First-principles data

Task: estimate the r2SCAN+rVV10 result for the reaction Zr-O + H2 → Zr-H + H-O of one molecule with one Zr-O bond in amorphous-phase Zr2Al2O7 (at one 2.21 Å bond picked as typical, with the attacked Zr bonded to 7 O, and the leaving O to 2 Al and 1 Zr at angles of 97° and 139° to the bond, with the molecule beside it, before it reacts) (remark: a learned potential made the glass).
Answer: net charge on the attacked Zr by Bader partitioning 2.68 e, AIM charge on the departing oxygen atom -1.57 e, net Bader charge on the reacting molecule's attacking H -0.06 e and partial charge (Bader) on the transferred H 0.00 e

Task: estimate the PBEsol ΔSCF on r2SCAN geometries result for an Au-on-Si substitution (AuSi) in beta-silicon nitride (charge -3, atom: Si with 4 N at 1.62 to 1.77 Å, 3.5 Å from the defect) (remark: such values missed their lab check; the frozen core may make Si's shifts 10 to 20% too large).
Answer: Si 2p binding energy shift with respect to the pristine bulk -2.09 eV

Task: estimate the optB86b-vdW on r2SCAN geometries result for Li migration by the vacancy mechanism in TiSi2 in Cmcm (on Si's site, paired with a vacancy of Si, axes a < c < b) (remark: not checked against measurements; activation energies built on it missed their lab check).
Answer: Em along [100] 0.61 eV, upper limit of the migration energy within the (010) plane 0.64 eV, upper bound on the migration barrier for three-dimensional diffusion 1.81 eV and highest saddle-point energy for solute jumps, relative to the most stable solute–vacancy pair 0.22 eV

Task: estimate the one-shot HSE06 on r2SCAN+rVV10 orbitals and geometries result for a free-standing β-Ga2O3 (001) slab (C2/m phase) with 5 cation layers (indexed on a 12.2 × 3.0 × 5.8 Å cell, bare) (remark: this method missed its lab check; the k-mesh can miss a band edge).
Answer: bulk-based ionization potential (IP) of the surface with higher E_vac 10.52 eV

Q: What does r2SCAN+rVV10 give for the etch step (*O)2(*SiCl)SiCl + Cl(g) → (*O)2SiCl2 + *SiCl• (Cl• breaking the Si-Si dimer bond; O inserted in two of its back bonds) on Si(100)-(2×1):Cl with one Cl on each dimer atom (1.18 nm² cell) (remark: not checked against measurements; without the halogen atom's spin-orbit coupling)?
A: The reactant adsorption energy before reaction (negative means binding) is -0.31 eV.

Task: estimate the HSE06 + one-dimensional multiphonon theory result for a H–vacancy defect pair (H_i–V_Hf) in monoclinic hafnium oxide (net spin 0 μB at charge +1 and 1 μB at charge 0, in a metastable form at charge 0) (remark: a lower electronic state was found; the carrier changes its orbital on the way; one vibration describes it poorly; the host also self-traps holes; such values missed their lab check badly, and real capture can be far faster).
Answer: direct MPE hole capture cross section at room temperature (initial charge 0) 2.4e-15 cm², direct MPE hole capture cross section at 150 K (initial charge 0) 4.3e-16 cm², hole capture coefficient Cp at room temperature by direct multiphonon capture, initial charge state 0 1.6e-08 cm³/s and thermal activation energy of σp near 300 K, hole capture by the defect in charge state 0 0.06 eV

Q: What does r2SCAN with semicore states give for an In atom (bonded to 5 O at 2.08 to 2.22 Å) in indium gallium oxide (amorphous, 2 In per 1 Ga) (defect-free, quenched sample 7) (remark: such values missed their lab check, which had only other elements; a learned potential made the glass)?
A: The ¹¹⁵In quadrupolar coupling constant C_Q is 85 MHz.

Task: estimate the optB88-vdW//rev-vdW-DF2 result for H transfer from adsorbed SiHBr2 to the Mo/Si-terminated tetragonal MoSi2(110) surface to give SiBr2* and H* (remark: not checked against measurements).
Answer: reaction energy relative to isolated adsorbed species, without coadsorbate interactions -0.02 eV

Task: estimate the PBEsol on r2SCAN geometries result for interstitial Cl (2.3 Å into the monoclinic ZrO2(010) from the electrode's outer plane; nearest its centre are Cl at 0.0 Å, O at 2.4 Å and Ti at 2.5 Å) in a stack of m-ZrO2(010) with TiN(001) top and bottom electrodes and 5.5 additional O atoms per nm² (remark: atoms' shifts narrowly missed their lab check; one small model of the interface).
Answer: defect-induced initial-state O 1s CLS of a single atom at 2.4 Å from the centre of the defect -0.03 eV, defect-induced initial-state Ti 2p CLS of a single atom at 2.5 Å from the centre of the defect 0.11 eV, defect-induced initial-state Zr 3d CLS of a single atom at 2.6 Å from the centre of the defect 0.11 eV, defect-induced initial-state O 1s CLS of a single atom at 2.6 Å from the centre of the defect -0.21 eV, defect-induced initial-state Zr 3d CLS of a single atom at 2.7 Å from the centre of the defect -0.08 eV and defect-induced initial-state O 1s CLS of a single atom at 2.8 Å from the centre of the defect -0.05 eV

Q: What does r2SCAN+rVV10 give for polar orthorhombic (Pca21) HfO2 with Sr on 6.25% of the cation sites and compensating vacancies on 3.12% of the O sites (clamped to the polar phase's (001) plane at 0% biaxial strain, in its own lowest orientation, one quasi-random Hf30Sr2O62 cell) (remark: not checked against measurements)?
A: The min(apc, bpc, cpc) is 5.021 Å, the bpc (apc ≤ bpc ≤ cpc) is 5.094 Å and the maximum pseudocubic lattice parameter is 5.258 Å.

Task: estimate the r2SCAN ΔSCF result for Al on Hf's site next to W on Hf's site in HfZrO4 in Pc (polar orthorhombic phase, Hf and Zr in alternate (001) planes, charge +1, atom: Al with 6 O at 1.89 to 2.14 Å, part of the defect) (remark: such values missed their lab check, which had only other elements).
Answer: Al 2p BE shift referenced to the aluminum-on-hafnium defect with charge -1 0.08 eV, initial-state Al 2p binding-energy shift with respect to the Al_Hf defect with charge -1 0.06 eV and final-state contribution to the Al 2p core-level shift relative to Al on the Hf site in charge state -1 0.02 eV

Task: estimate the rev-vdW-DF2 on r2SCAN+rVV10 geometries result for the reaction Si-N + HBr → Si-Br + H-N of one molecule with one Si-N bond in amorphous Si4O5N2 (lowest found in a search over such bonds) (remark: barely checked against measurements; a learned potential made the glass; probably about 0.2 eV too low, to judge by coupled cluster on molecules; the attacked bond doesn't fully break).
Answer: transition-state energy relative to the gas-phase molecule and pristine glass -0.17 eV